Computed values

r2SCAN meta-GGA run on UGeH (space group Cmcm) finished: heat of formation = -0.54 eV per atom
r²SCAN+rVV10 run on Cs3GaTe3 (space group C2/m) finished: heat of formation = -1.09 eV per atom
r²SCAN+rVV10 run on Na3YbBr6 (space group C2) finished: heat of formation = -1.82 eV per atom
r2SCAN meta-GGA run on FeCo5Pt12 (space group Cmmm) finished: heat of formation = -0.19 eV per atom